Computed values

Task: estimate the r2SCAN+rVV10 result for the reaction Ge2H6(g) + Cl* → GeH3* + GeH3Cl(g) (exchange with a surface group; the two bonds swap partners) at a surface Ge atom on Ge(110) surface with Cl termination (surface supercell of 1.36 nm²) (remark: includes the strain of a crowded layer; other bonds change too; the saddle covers only a later part of the step).
Answer: Ge-Ge distance at the transition state (a bond that the reaction forms) 5.07 Å, Ge-Cl distance at the transition state (a bond that the reaction forms) 3.67 Å, Ge-Ge distance at the transition state (a bond that the reaction breaks) 4.83 Å, Ge-Cl distance at the transition state (a bond that the reaction breaks) 2.63 Å and lower bound on the transition state's imaginary frequency 32 cm-1